Computed values

the Ti2Ag (001) surface [I4/mmm] (11.8 Å thick film) was studied in LDA, where its mean NN distance equals 2.788 Å, its z_max − z_min of the slab's atomic positions equals 9.820 Å and its separation of the closest pair of atoms equals 2.741 Å. A V_{F}^{0} center in B1 RbF (32-atom host supercell) was studied in PBEsol, where its total spin magnetic moment of the cell equals 0.996 μ_B and its maximum local spin moment equals 0.018 μ_B. Measurements on bulk AgCl (rock-salt, Fm-3m) find a band gap of 3.2 eV (300 K, indirect). Within r2SCAN, the (110) surface of rock-salt AgCl [Fm-3m] (21.2 Å film) is found to have a calculated energy band gap of 1.48 eV. Within PBE, a neutral O vacancy in CuO [P42/mmc] (32-atom cell, Cu-rich) is found to have a defect formation energy of 0.72 eV.